Calculations on the F2/α-Al2O3(0001) adsorption system, bare surface (coverage 0.73 per nm², reacted: split into 2 × F (on Al), 1 F-F bond opened) with r2SCAN+rVV10 (remark: the gap nearly closes, so it's sensitive to the cell and method) yield a shortest bond from adsorbate F to surface Al of 1.65 Å.